[RPBE//rev-vdW-DF2] CH adsorbed on Ni-terminated δ-Ni2Si(100) (axes b < a < c) precovered with 13.4 Si per nm², 1.05 nm² cell (remark: the same calculation in rev-vdW-DF2 missed its lab check on clean surfaces): formation energy w.r.t. CH4(g) + H2(g) = 1.07 eV, change in adsorbate binding energy from the clean surface (positive = weakened, negative = strengthened) = -0.92 eV
[HSE06 on r²SCAN geometries] amorphous In-Ga-O with In:Ga = 2:1, O atom (bonded to 2 In and 1 Ga; 3.83 Å from the defect) at an O vacancy (charge +2; the missing O was bonded to 2 In and 1 Ga; nearest metals Ga at 2.1 Å, In at 2.3 Å, In at 2.4 Å, In at 3.4 Å and In at 3.6 Å) (remark: such values missed their lab check; a learned potential made the glass): ¹⁷O NMR quadrupolar coupling parameter C_Q = 4.71 MHz
[rev-vdW-DF2] atomic H adsorbed on Si-terminated tetragonal MoSi2(112) precovered with 3.6 (Cp) per nm², 1.65 nm² cell (remark: this method missed its lab check on clean surfaces; the search may have missed a lower arrangement of the layer; the clean surface's cell may differ in width): change in adsorbate binding energy from the clean surface (positive = weakened, negative = strengthened) = 0.30 eV
[ωB97X-D3(BJ)] gas-phase addition reaction between Nb((CH3)3CN)(N(CH3)2)3 and SiH2Cl2 that gives Nb(SiH2ClNC(CH3)3)(N(CH3)2)3Cl: Nb Hirshfeld charge (product) = 0.83 e, Si Hirshfeld charge (product) = 0.32 e
[HSE06 on r²SCAN geometries] amorphous InGaZnO_x (In/Ga/Zn molar ratio 10/1/1), Ga atom (bonded to 4 O; 2.31 Å from the defect) at interstitial H (charge -1; as H on metal; nearest metals In at 1.9 Å, In at 2.1 Å, Ga at 2.3 Å, Ga at 2.6 Å and In at 2.8 Å) (remark: such values missed their lab check; a learned potential made the glass; usually not the lowest form at this charge): NQCC C_Q for Ga-71 = 14.9 MHz
[PBEsol ΔSCF on r²SCAN+rVV10 geometries] hydroxylated monoclinic HfO2(001), with 7.6 bridging OH per nm², N atom (in C11H24HfN3; bonded to 2 C and Hf; accepting an H bond from O) of reacted HfCp(NMe2)3 (turned into C11H24HfN3 (with H from the slab, on Hf and O)), coverage 0.95 per nm² (remark: its lab check passed, but had no case like this; other products may be lower): EB(N 1s) (adsorbate-free surface E_vac = 0, calibrated to one experimental line) = 403.51 eV
[ωB97X-D3(BJ)] gaseous Mn(SiH3)(CO)4, name: tetracarbonyl(silyl)manganese: charge on the Mn atom from Hirshfeld population analysis (HPA) = 0.02 e, summed Hirshfeld charge of the atoms in the silyl ligand = -0.10 e, lowest net charge of one carbonyl ligand from Hirshfeld population analysis = 0.01 e, highest Hirshfeld charge on any carbonyl ligand = 0.03 e
[r²SCAN with a full core hole] InGaZnO4 in a low-density amorphous state at 5.53 g/cm³, O atom (neighbours Ga at 1.83 Å (which has 5 O), Zn at 1.96 Å (4 O), Zn at 2.03 Å (4 O), Zn at 2.23 Å (4 O)), quenched, defect-free, sample ID 5, 1 eV broadening applied, energy calibrant: measured ZnO peak (remark: such values missed their lab check; a learned potential made the glass): E_onset (O K-edge, σ = 0.25 Mb) = 532.36 eV, O K-edge XAS centroid (528–548 eV) = 538.59 eV, O K-edge NEXAFS peak position (1st of 2) = 535.7 eV, photon energy of O K-edge absorption peak 2 of 2 = 537.5 eV
[TASK on r²SCAN+rVV10 geometries] MFM capacitor at V = 0 (film: Pca21 ZrO2 (001), both electrodes: Mo (110)), 8 cation planes thick, bcc Mo strained to fit the film, abrupt single-domain model, polarization counted from cubic fluorite, with 1/2 O removed and 1/2 N added for each outermost cation at its top interface, at the bottom electrode (remark: the same calculation in r2SCAN+rVV10 missed its lab check; includes any change in the interface's bonding): change in electron Schottky barrier height on polarization reversal (P away from minus toward the electrode) = -0.05 eV
[HSE06 (relaxed in HSE06) + transition-state theory with r²SCAN prefactors] H_i in a-In-Zn-O (In:Zn = 2:1), N = 168 atoms, sample 4 (remark: a learned potential made the glass; the activation energy is too high, to judge by measurements): activation energy of the defect's diffusivity at charge +1, 100 to 400 °C = 1.14 eV, log₁₀(D₀ / cm² s⁻¹) for charge state +1, 100–400 °C = -2.1
[rev-vdW-DF2] BH3* + Cl* → BH2* + HCl* on Ru(0001) predosed to 5.9 Cl per nm², lateral cell area: 1.02 nm² (remark: not checked against measurements): surface reaction energy ΔE, each adsorbate in its own cell = 0.72 eV
[LDA] monoclinic (P21/c) HfO2 with C on 1.56% of the anion sites and compensating vacancies on 1.56% of the O sites, stress-free, Hf32CO62 cell (remark: not checked against measurements): energy above the polar orthorhombic phase (Pca2_1) = -61.2 meV per formula unit